DFT results

We ran r2SCAN+rVV10 on a surface Mo atom (bonded to 10 Mo, and to Br of the adsorbate; level with the adsorbate-free surface's top heavy atom; one of 4 alike) beside intact adsorbed HfBr4 on Mo(110) (clean surface) (coverage 0.89 × 10¹⁴ cm⁻²) (remark: partly dissociated, with a bond stretched by over 18%) and found that its minimum Mo–Mo bond length is 2.63 Å, its longest Mo–Mo bond length is 3.18 Å and its Mo–Br(ads) bond length is 2.92 Å.